DFT results

Compound  Case  Theory  Bond length averaged over the stretching bonds [Å]
SiO<sub>2</sub>(101) (α-cristobalite, 4.9 single silanols/nm²)  band of the symmetric C-H stretch of CH3 bonded to Si (3 modes per cell) at the reacting site before the step O-SiMe3* + AlMe3 → O-AlMe2* + SiMe4 (earlier: SiMe3(NMe2) binds at O-H and loses NMe2 as HNMe2), slab model with a cell area of 1.6 nm²  DFT-PBEsol  1.104